Simulation summary

Formula  Symmetry  System  Method  Result
TiSi2-type RuAl2  -  -  PBEsol+DMFT  largest long-lived d-shell local moment in the paramagnetic state 0.000 Bohr magnetons; maximum short-time (τ = 0) d-shell moment 1.399 Bohr magnetons
Ba2ZnNAs  P2_1/m  -  DFT-PBEsol  hole conductivity effective mass (directional harmonic mean) 0.268 m_e; VRH shear modulus G 24.22 GPa; Hill-averaged Young's modulus 61.96 GPa; Hill-averaged Poisson ratio 0.279; longitudinal wave speed cL in a polycrystal 3.739 km/s
GaAl3P2As2  Amm2  -  DFT-HSE06  calculated widest DOS gap near the Fermi level EF 1.914 eV; calculated occupied-unoccupied gap 1.914 eV
Ru3PtGeSi3  -  (110)-oriented film, about 11 Å thick, with Ga for the outermost Si  DFT-PBEsol  mean distance to the closest neighbouring atom 2.446 Å; height difference Δz between the highest and lowest atoms 9.076 Å; substituent–host NN distance in the slab 2.567 Å
Ag4Al3  Cm  (010) slab, 4.4 Å film  r2SCAN+D3(BJ)  specific surface energy 1.33 J m-2
Sn3Sb2Se6  P-31m  Al substituting for Sn (site 2 of 2), 1 in 9  DFT-r2SCAN  energy of substitution -0.33 eV
NiCu3Al3  R3m  (11-20) slab, 6.7 Å film  EAM (force field)  specific surface energy 1.48 J m-2
AuAsTe  C2/m  (100) slab, 11.8 Å film  r2SCAN+rVV10  electronic density of states near the Fermi level (within about 0.2 eV) 0.430 states/eV per atom